compound & system & method & shortest Sc-Al distance from the antisite atom [Å] & shortest Sc-Sc distance from the antisite atom [Å] & Hirshfeld magnetic moment of the Sc antisite atom [μB] & Voronoi volume of the Sc antisite atom [Å³] \\
\hline
Sc_Al at the Σ5 (210)[001] STGB in L1₂ Al$_{3}$Sc & one antisite atom per 1.12 nm², most stable site & r²SCAN & 2.82 & 3.03 & 0.00 & 18.4 \\